DFT results

K2CaMg2Te4 [C2/m, #12]
functional: MACE-MPA-0 (machine-learned potential)
remark: without LO-TO splitting
top optical phonon: 270 cm⁻¹